Simulation summary

compound, symmetry, system, functional, remark, magnetic moment per atom [Bohr magnetons per atom], experimental value
cubic ordered Mg0.5Cd0.5Cr2Se4, No. 216, -, DFT-LDA, -, 0.86, -
monoclinic CoPt intermetallic, No. 12, "(001) surface plane, 4.4 Å thick", GGA-PBEsol, -, 1.23, -
monoclinic KMnS2 (potassium manganese sulfide), No. 15, "(001) surface plane, 9.7 Å thick", GGA-PBE, -, 0.62, -
orthorhombic Fe3Co intermetallic, No. 65, "(010) surface plane, 5.9 Å thick", DFT-LDA, -, 2.35, -
tetragonal CaMnSn intermetallic, No. 129, -, r²SCAN, not the ground state, 1.43, -
Ni2PClBr2, Pmm2, "sheet, 2 layers", PBE+D3(BJ), -, 0.18, -
TiAl3-type VPt3 (100), -, 5.8 Å thick, GGA-PBEsol, -, 0.34, -
monoclinic Fe3Ni2 intermetallic, No. 12, "(100) surface plane, 17.4 Å thick", GGA-PBEsol, -, 1.87, -
rhombohedral CdCoO2 (cadmium cobalt oxide), No. 166, "(10-10) surface plane, 5.3 Å thick", GGA-PBEsol, -, 0.60, -
trigonal FeCoPd intermetallic, No. 156, -, GGA-PBEsol, -, 1.57, -
orthorhombic Fe2Pd3Pt3 intermetallic, No. 42, -, DFT-LDA, -, 0.97, -
orthorhombic Fe2CoNiB2 (iron cobalt nickel boride), No. 42, "(110) surface plane, 3.6 Å thick", r²SCAN, -, 1.11, -
bcc Fe, Im-3m, "(001) surface, 5.7 Å film", GGA-PBE, -, 2.76, -
tin dioxide, -, "(001) film, ~8 Å thick, outermost Sn replaced by V", GGA-PBE, -, 0.13, -
CoNi2Al3, Cmmm, -, GGA-PBE, -, 0.05, -
cubic LiTbPb intermetallic, No. 216, -, GGA-PBEsol, -, 1.96, -
β-cobalt (111), -, 16.0 Å thick, LDA (VWN), -, 1.60, -
trigonal YMoSe3 (yttrium molybdenum selenide), No. 156, "sheet, 1 monolayer", PBE+rVV10L, -, 0.23, -
triclinic PtRh2Co3 intermetallic, No. 1, -, r²SCAN, -, 1.40, -
monoclinic VPtSSe3, No. 6, -, PBE+D3(BJ), -, 0.16, -
tetragonal BaCo2As2 (barium cobalt arsenide), No. 139, "(101) surface plane, 7.4 Å thick", r²SCAN, doubtful, 0.14, -
CoCu, -, "(11-20) film, about 7 Å thick, with Ru for the outermost Co", GGA-PBE, -, 0.84, -
hexagonal manganese telluride (11-20), No. 194, 4.1 Å thick, GGA-PBEsol, not the ground state, 2.12, -
L12 Fe3Ga (111), -, 6.2 Å thick, r2SCAN+rVV10, -, 1.92, -
Au, -, "(311) film, about 12 Å thick, with Fe for the outermost Au", GGA-PBEsol, -, 0.67, -
tetragonal Mn2ZnAl intermetallic, No. 123, "(110) surface plane, 7.7 Å thick", DFT-LDA, -, 1.29, -
NbMnGe4, -, "(100) film, about 8 Å thick ({001} on the underlying tetragonal axes)", GGA-PBE, -, 0.37, -
tetragonal CsFe2As2 (cesium iron arsenide), No. 139, "(101) surface plane, 3.6 Å thick", GGA-PBEsol, -, 0.87, -
LaMn2Si2, I4/mmm, -, GGA-PBEsol, -, 0.67, "saturation moment per atom = 0.616 μB (ThCr2Si2 type, powder, 4.2 K, at 20 kOe, Faraday method)"
CuAl2-type iron distannide (101), -, 4.1 Å thick, r²SCAN, not the ground state, 0.81, -
rhombohedral VAlO3 (vanadium aluminum oxide), No. 148, "(0001) surface plane, 13.6 Å thick", r²SCAN, -, 0.40, -
rhombohedral TiAlO3 (titanium aluminum oxide), No. 148, "(11-20) surface plane, 7.4 Å thick", GGA-PBE, -, 0.13, -